Formula & Space group & Theory & Result \\
\hline
Ca₂Hf₇O₁₆(2-1-13) surface & R-3, no. 148 & r2SCAN meta-GGA & E_vac − E_VBM 6.73 eV \\
CsMgSb & P4/nmm, no. 129 & r²SCANh & cell volume per atom 36.5 Å^3/atom \\
KLa₄InTe₄(001) surface & P2/m, no. 10 & r²SCAN+rVV10 & specific surface energy 0.49 J/m^2 \\
ZnAl₆GeP₈ & Cm, no. 8 & r2SCAN meta-GGA & bulk modulus 88 GPa \\
BaLa5Te6 & P4/nmm & r²SCAN+rVV10 & formation energy -1.86 eV/atom \\
Y₁₆ZnSi₁₁ & P-4, no. 81 & r2SCAN meta-GGA & cell volume per atom 24.4 Å^3/atom \\
SnMoO₄ & Pnma, no. 62 & r2SCAN meta-GGA & shear modulus 15 GPa; Young's modulus 35 GPa \\
LaIr₂Ga₂(001) surface & P4/nmm, no. 129 & r2SCAN meta-GGA & specific surface energy 1.59 J/m^2 \\
Be₄PoTe₃(102) surface & I-42m, no. 121 & r²SCAN+rVV10 & E_vac − E_VBM 5.35 eV \\
Lu7Pt16Cu8Be & P4/mmm & r2SCAN meta-GGA & magnetic moment 0.00 μ_B/atom \\
Ru₃Zn & Pmma, no. 51 & DFT-LDA & magnetic moment 0.00 μ_B/atom \\
La₂Ti₂Sn₂C & I4/mmm, no. 139 & r2SCAN meta-GGA & formation energy -0.79 eV/atom \\